Calculated properties

DD-PBE0 on HSE06 geometries gives Ga on Mg's site next to a vacancy of Mg in MgO (Fm-3m) (charge +1, spin 1, about C2v symmetry, nucleus: Mg with 6 O at 2.01 to 2.23 Å, 2.23 Å from the atom with the most spin, mean of 2 alike) (remark: the isotropic part lacks core polarization) an isotropic part of the ²⁵Mg hyperfine tensor of 2.52 MHz and an axial component b of the ²⁵Mg hyperfine tensor (A<sub>∥</sub> = A<sub>iso</sub> + 2b) of -0.48 MHz.